DFT results

Q: What does DFT (LDA) give for the (11$\bar{2}$0) face of CdH$_{2}$SnSr (space group P3m1) (7.1 Å slab)?
A: The ionization energy is 4.62 eV.

Q: What does hybrid DFT (HSE06) give for the (11$\bar{2}$0) face of ordered Hg$_{0.5}$Zn$_{0.5}$Te (space group R3m) (4.4 Å slab)?
A: The ionization energy is 5.66 eV.

Task: estimate the DFT (r2SCAN) result for the (001) face of magnesium acetylide (MgC$_{2}$) (space group I4/mmm) (14.1 Å slab).
Answer: ionization energy 7.01 eV

Q: What does PBE+D3(BJ) give for a freestanding sheet of gallium(II) sulfide (GaS) (space group R$\bar{3}$m) (1 ML)?
A: The ionization energy is 6.28 eV.
As measured, GaS (P63/mmc) has an ionisation energy of 6.5 eV.

Q: What does r2SCAN+D4 give for a freestanding sheet of monoclinic AlCl3 (aluminum chloride) (space group C2/m) (2 layers)?
A: The ionization energy is 8.21 eV.

Task: estimate the DFT-PBE result for a freestanding sheet of PbSe$_{2}$Sn (remark: doubtful).
Answer: ionization energy 4.08 eV

Q: What does HSE06@PBE give for the (100) surface of HfO2 (space group P42/nmc) (7.1 Å film)?
A: The ionization energy is 7.04 eV.

Task: estimate the DFT-PBEsol result for a freestanding sheet of ordered BiSbSe$_{0.75}$S$_{0.25}$Te$_{2}$ (remark: doubtful).
Answer: ionization energy 4.98 eV

Task: estimate the RPBE result for neutral Se on the S site (Se$_\text{S}$) (site 2 of 3) in a sheet of SSeSn (supercell of 27 atoms) (remark: doubtful).
Answer: ionization energy 6.05 eV

Q: What does LAK give for the (11-20) surface of YSeH (space group P-6m2) (7.6 Å film)?
A: The ionization energy is 5.29 eV.

Q: What does DFT-PBE give for the (110) face of niobium iron antimonide (NbFeSb) (space group F$\bar{4}$3m) (4.2 Å slab) (remark: doubtful)?
A: The ionization energy is 4.16 eV.

Task: estimate the DFT-PBE result for the (11$\bar{2}$0) face of SnTe$_{3}$Zn (space group R3m) (8.4 Å slab).
Answer: ionization energy 4.49 eV

Q: What does DFT-PBE give for the (100) surface of GeSi4 (space group C2/m) (16.9 Å film, hydrogen-capped)?
A: The ionization energy is 4.66 eV.

Q: What does DFT-PBE give for the (001) face of monoclinic strontium chromate (10.3 Å slab) (remark: doubtful)?
A: The ionization energy is 7.36 eV.

Q: What does LAK give for a sheet of In2SeS (space group C2/m) (2 layers)?
A: The ionization energy is 5.87 eV.

Q: What does DFT-PBE give for the (11$\bar{2}$0) face of CuPt-ordered GaP$_{0.5}$As$_{0.5}$ (5.9 Å slab)?
A: The ionization energy is 5.17 eV.